Crystal  Symmetry  Case  Theory  Remark  Result  experiment
Ag2Na2Se4Th  No. 12  -  SevenNet-0 (machine-learned potential)  -  VRH shear modulus G 6.92 GPa; aggregate Young's modulus Y (VRH) 19.06 GPa; Poisson's ratio ν_H in the Hill approximation 0.376; v_L (polycrystal) 2.454 km/s; transverse elastic wave velocity in the polycrystal 1.093 km/s; Debye temperature (elastic) 124.3 K  -
HfN  No. 194  (10-10) slab, 5.4 Å film  PBEsol  doubtful  work function Φ 3.86 eV  HfN (Fm-3m): work function 3.7 eV
Hf5Si3  P63/mcm  Sb substituting for Hf (15-fold site), 1 in 20  AM05  -  DOS near E_F (about ±0.4 eV) 0.572 states/eV per atom  -
AuIn4Ni2  -  (10-11) surface slab, about 7 Å thick (on the ordered crystal's own axes)  HSE06  -  work function Φ 4.00 eV  -
GaHf5  No. 65  (010) slab, 6.5 Å film  r2SCAN  -  DOS near E_F (about ±0.2 eV) 1.761 states/eV per atom  -
LiCd2InTe4  I-42m  Si substituting for In, 1 in 4  DD-RSH-CAM  doubtful: the k-mesh, or the interpolation on it, may be too coarse  calculated maximum gap around the Fermi energy 1.019 eV; net spin magnetisation per cell 1 Bohr magnetons; largest local spin magnetic moment μ_spin 0.144 Bohr magnetons  -
Ga3La4Tl  No. 25  -  PET-OMAD-S (machine-learned potential)  -  V/N 28.0 Å3/atom  -
HgSTe3Zn3  No. 38  (010) slab, 21.2 Å film  mBEEF  doubtful: it includes the strain energy of another functional's geometry  specific surface energy 0.30 J/m2  -
Co2O4Rb5  No. 2  substitutional iridium on the cobalt site (3-fold site), 1 in 8  PBEsol  -  energy of substitution 1.53 eV  -
Zr2GaC  R3m  -  PET-OMat-S (machine-learned potential)  -  bulk modulus K 114 GPa  -
Mo2RuV3  No. 65  (010) slab, 19.2 Å film  r2SCAN+D3(BJ)-ATM  -  DOS near E_F (about ±0.2 eV) 0.660 states/eV per atom  -
PtSSe3Zr  No. 8  -  rVV10  without LO-TO splitting  highest phonon wavenumber at q = 0 (without LO–TO splitting) 359 cm^-1  -
In2AlAsSb2  I-4m2  neutral Al interstitial, 30-atom cell  r2SCAN  -  maximum host-atom displacement 0.305 angstrom  -
CaCu4Si3  No. 123  substitutional lead on the silicon site (5-fold site), 1 in 12  vdW-DF2  -  DOS near E_F (about ±0.4 eV) 0.345 states/eV per atom  -
C7Hf3Nb3Ti  No. 8  neutral antisite niobium on the hafnium sublattice (site 3 of 3), 42-atom cell, from the pure elements  PBEsol  -  formation energy E_f 0.69 eV  -
B5Fe12Si  No. 71  neutral antisite silicon on the iron sublattice (14-fold site), 36-atom cell, from the pure elements  r2SCAN+rVV10  doubtful: it includes the strain energy of another functional's geometry  formation energy E_f 1.01 eV  -
Hf4InTe8  No. 166  neutral hafnium vacancy (site 2 of 2), 26-atom cell  HSE06  -  DOS near E_F (about ±0.4 eV) 0.291 states/eV per atom  -
La2NSeF  C2/m  (110) surface, 7.6 Å film  PBEsol  doubtful: the cells may differ in a second way, such as a distortion that only some of them made, so their differences needn't come from the stated change  conduction band minimum below the vacuum level 1.70 eV  -
CuO3PbSr  No. 15  -  HSE06  doubtful: the cells may be in different spin or electronic states, so their differences needn't come from the stated change  calculated bandgap 0.00 eV  -
Hf4O  No. 148  neutral oxygen vacancy (site 1 of 2), 30-atom cell, O-rich  SevenNet-0 (machine-learned potential)  -  formation energy E_f 4.98 eV  -
BrCl2RbSr  No. 127  (101) slab, 9.4 Å film  rMS-RPBEl  -  calculated lowest direct bandgap 5.069 eV  -
Pt4Sb4Zr3  No. 121  neutral platinum vacancy, 33-atom cell  DD-RSH-CAM  -  calculated maximum gap around the Fermi energy 0.865 eV; calculated occupied-unoccupied gap 0.865 eV  -
Ag3Al  No. 15  neutral antisite aluminum on the silver sublattice (next to 9 Ag and 3 Al), 32-atom cell, Ag-rich  r2SCAN+D4  doubtful  formation energy E_f 0.09 eV  -
Pt2Se6Sn  -  2D sheet  HSE12s  -  calculated maximum gap around the Fermi energy 2.183 eV; calculated occupied-unoccupied gap 2.183 eV  -
AlHf3N2  No. 194  substitutional zinc on the aluminum site, 1 in 8  r2SCAN+SOC  doubtful: it includes the strain energy of another functional's geometry  energy of substitution 0.91 eV  -
4Hb-S2Ta  -  substitutional rhodium on the tantalum site (site 1 of 2), 1 in 12  rMS-RPBEl  doubtful: it includes the strain energy of another functional's geometry  energy of substitution 1.64 eV  -
PSr2  No. 227  (001) slab, 12.5 Å film  SevenNet-l3i5 (machine-learned potential)  -  specific surface energy 0.36 J/m2  -
MgSc2Ru4Al  P4/mmm  neutral Al vacancy, 32-atom cell  r2SCAN+SOC  -  DOS near E_F (about ±0.4 eV) 0.735 states/eV per atom  -
AlGa3Se3Te  No. 156  substitutional antimony on the tellurium site (next to 3 Al), 1 in 6  LDA  -  calculated occupied-unoccupied gap 0.000 eV  -
Pb3SSeTe  No. 11  (110) slab, 7.7 Å film  sX-LDA  -  calculated lowest direct bandgap 1.653 eV  -
Sc3As2S  -  (010) film, about 8 Å thick  BEEF-vdW  -  DOS near E_F (about ±0.2 eV) 0.296 states/eV per atom  -
N4NbZr4  No. 87  -  r2SCAN  -  DOS near E_F (about ±0.2 eV) 0.316 states/eV per atom  -